First-principles data

Compound & Case & Method & Remark & Short lattice constant of the pseudocubic cell [Å] & Second-longest pseudocubic lattice parameter [Å] & Longest pseudocubic lattice constant [Å] \\
\hline
tetragonal (P42/nmc) phase of HfO$_{2}$ doped with Ba on 6.25% of cation sites, with 3.12% of the O sites vacant for charge compensation & zero stress, one Hf$_{30}$Ba$_{2}$O$_{62}$ special quasirandom structure (SQS) & r2SCAN & not checked against measurements; the tetragonal cell is distorted, and is tetragonal only on average & 5.108 & 5.135 & 5.205 \\
Ce-substituted Pca2₁ Hf$_{0.5}$Zr$_{0.5}$O$_{2}$, 6.25% of cation sites & +1% biaxial strain relative to the polar phase's (001) plane, lowest-energy orientation for this phase, one Hf$_{15}$Zr$_{15}$Ce$_{2}$O$_{64}$ SQS cell & r2SCAN+rVV10 & not checked against measurements & 5.039 & 5.117 & 5.323 \\
La-doped monoclinic Hf$_{0.5}$Zr$_{0.5}$O$_{2}$ (P21/c) with La on 6.25% of cation sites and charge-compensating vacancies on 1.56% of O sites & -2% biaxial strain relative to the polar phase's (001) plane, lowest-energy orientation for this phase, one Hf$_{15}$Zr$_{15}$La$_{2}$O$_{63}$ SQS cell & r2SCAN+rVV10 & not checked against measurements & 4.965 & 5.176 & 5.353 \\
antipolar orthorhombic Hf$_{0.5}$Zr$_{0.5}$O$_{2}$ (space group Pbca) in which lanthanum and cerium substitute for 12.5% and 6.25% of the cations, respectively, and 3.12% of the oxygen sites are left empty to compensate & zero stress, one Hf$_{13}$Zr$_{13}$La$_{4}$Ce$_{2}$O$_{62}$ special quasirandom structure (SQS) & r2SCAN & not checked against measurements; the antipolar phase is strongly distorted & 5.164 & 5.192 & 5.284 \\
tetragonal (P42/nmc) phase of HfO$_{2}$ doped with Mg on 3.12% of cation sites, with 1.56% of the O sites vacant for charge compensation & 0% biaxial strain relative to the polar phase's (111) plane, lowest-energy orientation for this phase, one Hf$_{31}$MgO$_{63}$ SQS cell & r2SCAN & not checked against measurements; the tetragonal cell is distorted, and is tetragonal only on average & 5.061 & 5.102 & 5.173 \\
monoclinic (P21/c) ZrO2 with Ga on 6.25% of the cation sites and V on 6.25% of the cation sites & stress-free, one quasi-random Zr28Ga2V2O64 cell & LDA & not checked against measurements & 5.053 & 5.123 & 5.259 \\
P21/c-phase Hf$_{0.5}$Zr$_{0.5}$O$_{2}$ with 6.25% of the cation sites taken by Ga and 3.12% of the anion sites taken by F & zero stress, one Hf$_{15}$Zr$_{15}$Ga$_{2}$O$_{62}$F$_{2}$ special quasirandom structure (SQS) & r2SCAN+rVV10 & not checked against measurements & 5.112 & 5.169 & 5.307 \\
non-polar orthorhombic (Pbcn) HfO2 with Al on 6.25% of the cation sites, Si on 3.12% of the cation sites and compensating vacancies on 1.56% of the O sites & stress-free, one quasi-random Hf29Al2SiO63 cell & r2SCAN+rVV10 & not checked against measurements & 4.892 & 5.126 & 5.572 \\
Bi-doped monoclinic ZrO$_{2}$ (P21/c) with Bi on 12.5% of cation sites and charge-compensating vacancies on 3.12% of O sites & zero stress, one Zr$_{28}$Bi$_{4}$O$_{62}$ special quasirandom structure (SQS) & HSE06 & not checked against measurements & 5.200 & 5.233 & 5.420 \\
tetragonal (P42/nmc) Hf0.5Zr0.5O2 with La on 3.12% of the cation sites, Gd on 3.12% of the cation sites and compensating vacancies on 1.56% of the O sites & stress-free, one quasi-random Hf15Zr15LaGdO63 cell & r2SCAN+rVV10 & not checked against measurements; the tetragonal cell is distorted, and is tetragonal only on average & 5.108 & 5.110 & 5.194 \\
Bi-doped monoclinic ZrO$_{2}$ (P21/c) with Bi on 18.8% of cation sites and charge-compensating vacancies on 4.69% of O sites & zero stress, one Zr$_{26}$Bi$_{6}$O$_{61}$ special quasirandom structure (SQS) & r2SCAN & not checked against measurements & 5.240 & 5.294 & 5.393 \\
tetragonal polymorph of ZrO$_{2}$ (P42/nmc) with germanium replacing 12.5% of the host cations & zero stress, one Zr$_{28}$Ge$_{4}$O$_{64}$ special quasirandom structure (SQS) & PBEsol & not checked against measurements; the tetragonal cell is distorted, and is tetragonal only on average & 5.030 & 5.049 & 5.218 \\
Sc,F-codoped t-HfO$_{2}$ (P42/nmc) with 12.5% Sc on the cation sublattice and 6.25% F on the anion sublattice & zero stress, one Hf$_{28}$Sc$_{4}$O$_{60}$F$_{4}$ special quasirandom structure (SQS) & PBEsol & not checked against measurements; the tetragonal cell is distorted, and is tetragonal only on average & 5.047 & 5.078 & 5.172 \\
Hf$_{0.5}$Zr$_{0.5}$O$_{2}$ in the antipolar Pbca structure with a cation-site Ge doping level of 6.25% & +1% biaxial strain relative to the polar phase's (001) plane, lowest-energy orientation for this phase, one Hf$_{15}$Zr$_{15}$Ge$_{2}$O$_{64}$ SQS cell & LDA & not checked against measurements & 4.907 & 5.027 & 5.266 \\
Si-substituted Pca2₁ Hf$_{0.5}$Zr$_{0.5}$O$_{2}$, 6.25% of cation sites & -1% biaxial strain relative to the polar phase's (111) plane, lowest-energy orientation for this phase, one Hf$_{15}$Zr$_{15}$Si$_{2}$O$_{64}$ SQS cell & r2SCAN & not checked against measurements & 5.000 & 5.036 & 5.306 \\
tetragonal (P42/nmc) phase of ZrO$_{2}$ doped with Gd on 6.25% of cation sites, with 1.56% of the O sites vacant for charge compensation & +1% biaxial strain relative to the polar phase's (111) plane, lowest-energy orientation for this phase, one Zr$_{30}$Gd$_{2}$O$_{63}$ SQS cell & r2SCAN & not checked against measurements; the tetragonal cell has distorted in this method & 5.130 & 5.137 & 5.247 \\
polar orthorhombic (Pca21) Hf0.5Zr0.5O2 with Sc on 6.25% of the cation sites and compensating vacancies on 1.56% of the O sites & clamped to the polar phase's (111) plane at -1% biaxial strain, in its own lowest orientation, one quasi-random Hf15Zr15Sc2O63 cell & r2SCAN+rVV10 & not checked against measurements & 5.028 & 5.058 & 5.215 \\
tetragonal (P42/nmc) Hf0.5Zr0.5O2 with Zn on 6.25% of the cation sites and compensating vacancies on 3.12% of the O sites & stress-free, one quasi-random Hf15Zr15Zn2O62 cell & r2SCAN+rVV10 & not checked against measurements & 5.064 & 5.071 & 5.158 \\
La-doped monoclinic ZrO$_{2}$ (P21/c) with La on 18.8% of cation sites and charge-compensating vacancies on 4.69% of O sites & zero stress, one Zr$_{26}$La$_{6}$O$_{61}$ special quasirandom structure (SQS) & r2SCAN+rVV10 & not checked against measurements & 5.235 & 5.300 & 5.369 \\
monoclinic HfO$_{2}$ (P21/c) alloyed with Ti at 6.25% of the metal sites & +1% biaxial strain relative to the polar phase's (001) plane, lowest-energy orientation for this phase, one Hf$_{30}$Ti$_{2}$O$_{64}$ SQS cell & r2SCAN & not checked against measurements & 5.061 & 5.223 & 5.295 \\
monoclinic HfO$_{2}$ (P21/c) alloyed with Ce at 6.25% of the metal sites & zero stress, one Hf$_{30}$Ce$_{2}$O$_{64}$ special quasirandom structure (SQS) & PBEsol & - & 5.128 & 5.197 & 5.298 \\
In+Ta co-substituted ZrO$_{2}$ with the tetragonal P42/nmc structure (cation-site fractions: 6.25% In, 6.25% Ta) & zero stress, one Zr$_{28}$In$_{2}$Ta$_{2}$O$_{64}$ special quasirandom structure (SQS) & r2SCAN & not checked against measurements & 5.090 & 5.092 & 5.246 \\
monoclinic (P21/c) ZrO2 with Ti on 3.12% of the cation sites & stress-free, one quasi-random Zr31TiO64 cell & LDA & not checked against measurements & 5.075 & 5.172 & 5.234 \\
Hf$_{0.5}$Zr$_{0.5}$O$_{2}$ with the monoclinic P21/c structure and dual cation substitution by Lu (3.12%) and Ta (3.12%) & zero stress, one Hf$_{15}$Zr$_{15}$LuTaO$_{64}$ special quasirandom structure (SQS) & HSE06 & not checked against measurements & 5.141 & 5.186 & 5.314 \\